YLuO3 in R3c by DFT-PBEsol -> length of lattice vector a 5.683 Å, cell length c 14.82 Å, ρ_calc 7.494 g/cm^3, mean distance to the closest neighbouring atom 2.183 Å, shortest bond length from Lu to its first coordination sphere 2.172 Å, distance from lutetium to the furthest atom in its first coordination sphere 2.286 Å
WMoO5 in I4mm by DFT-PBE -> length of lattice vector a 5.254 Å, cell length c 9.070 Å, ρ_calc 4.772 g/cm^3, mean distance to the closest neighbouring atom 1.876 Å